First-principles data

Crystal  Space group  Case  Method  Remark  Total energy with respect to the Cm configuration with 54% unlike-atom pairs [meV per atom]
triclinic YSc$_2$GaN$_4$  #1  Cm-ordered, unlike-pair fraction 46%  TM  doubtful: it includes the strain energy of another functional's geometry  19.36
triclinic ordered Zn$_{0.4}$Cd$_{0.2}$Hg$_{0.4}$Se$_{0.4}$Te$_{0.6}$  #1  Cm-ordered, unlike-pair fraction 46%  r2SCAN meta-GGA  doubtful: it includes the strain energy of another functional's geometry  0.710
monoclinic ordered InP$_{0.375}$Sb$_{0.625}$  #8  Cm-ordered, unlike-pair fraction 29%  r²SCAN50  doubtful: it includes the strain energy of another functional's geometry  8.821
orthorhombic CaCu$_2$SiSe$_3$Te  #38  Cm-ordered, unlike-pair fraction 41%  HSE06 hybrid DFT  doubtful: it includes the strain energy of another functional's geometry  -0.673